Crystal, Space group, Case, Theory, Remark, Result
Zr6NO, R32, "C substituting for O, 1 in 4", DFT-LDA, doubtful: it includes the strain energy of another functional's geometry, energy of substitution 4.82 eV
orthorhombic Ta₃Mo, Pmma, "(0 0 1) surface, 9.2 Å thick film", DFT (PBEsol), -, surface formation energy 2.70 J m-2
rhombohedral KLiTlSb, R3m, "(112̄0) surface, 4.7 Å thick film", HSE06 hybrid DFT, -, average nearest-neighbor distance 2.951 Å; slab thickness between the outermost nuclei 3.376 Å; closest atom–atom distance 2.635 Å
rhombohedral CaLa₂ZrO₆, R3̄, -, r²SCAN+D3(BJ)-ATM, doubtful: it includes the strain energy of another functional's geometry, heat of formation -3.66 eV per atom
hexagonal Nb₄ZnC₂P, P6̄m2, "Ga_Zn center, 1 in every 4 substituted", r²SCAN+D3(BJ)-ATM, -, density of states N(E) averaged over approximately EF ± 0.4 eV 0.335 states/eV per atom
tetragonal Mg₂Y₂AgAu₃, I4mm, -, DFT (PBEsol), -, cell volume per atom 20.1 Å³ per atom
Pd3NiZn2, Cmmm, -, PET-OMat-S (machine-learned potential), -, heat of formation -0.38 eV per atom
hexagonal CaLa₂Au₆, P6/mmm, -, HSE06 hybrid DFT, -, computed band gap 0.00 eV